DFT results

At the HSE03 level, zinc metagermanate ilmenite shows a calculated E<sub>g</sub> of 4.18 eV. According to PBEsol, PdHfSi (No. 62) has a formation energy of -1.03 eV per atom. At the r2SCAN level, ordered AlP<sub>0.75</sub>As<sub>0.25</sub> (No. 160) (-1% biaxial strain in the (0001) plane) shows a cell volume per atom of 20.7 Å³ per atom. According to optB88-vdW, ordered In<sub>0.5</sub>Al<sub>0.5</sub>P (No. 25) has a cell volume per atom of 23.4 Å³ per atom. At the PBEsol level, ScY<sub>2</sub>Al (No. 123) shows a cell volume per atom of 25.3 Å³ per atom. According to PBEsol, NiWSi<sub>2</sub> (No. 8) has a density of electronic states g(E) within roughly 0.2 eV on either side of the Fermi level of 0.438 states/eV per atom, a mean Fermi speed of 3.575 10⁵ m/s, a Voigt–Reuss–Hill shear modulus of 77.03 GPa, an E<sub>VRH</sub> of 206.6 GPa, a direction-averaged Drude plasma frequency of 3.712 eV and a ρ × λ (directional average) of 15.61 10⁻¹⁶ Ω m². According to HSE06, Cu<sub>3</sub>TiS<sub>4</sub> (No. 121) has a density of electronic states g(E) within roughly 0.2 eV on either side of the Fermi level of 0.729 states/eV per atom. At the HSE06 level, aluminum nitride (+1.5% shear strain between [1-100] and [11-20]) shows a calculated lowest direct bandgap of 5.619 eV. When unstrained AlN (adamantine, P63mc) is measured, the band gap is 6.2 eV (300 K). At the MACE-MPA-0 (machine-learned potential) level, Sn<sub>2</sub>Pb<sub>2</sub>SeTe<sub>3</sub> (No. 166) shows an elastic constant C<sub>44</sub> of 31.47 GPa, a VRH Poisson's ratio of 0.274, a polycrystalline P-wave velocity of 3.047 km s⁻¹, a speed of sound (shear waves, polycrystal) of 1.701 km s⁻¹ and a Θ<sub>D</sub> (elastic) of 176.3 K. At the PET-MAD-S 1.6 (machine-learned potential) level, InAg<sub>2</sub>Au (No. 47) shows a Voigt–Reuss–Hill shear modulus of 17.85 GPa, an E<sub>VRH</sub> of 49.77 GPa and a VRH Poisson's ratio of 0.395. At the r2SCAN level, YLi<sub>2</sub>RbCl<sub>6</sub> (No. 148) (at 2 GPa) shows a change in cell volume of -9.463 %. According to WC, L12 SnPt<sub>3</sub> (-2% biaxial strain in the (001) plane) has a density of electronic states g(E) within roughly 0.2 eV on either side of the Fermi level of 0.288 states/eV per atom and a mean Fermi speed of 3.268 10⁵ m/s.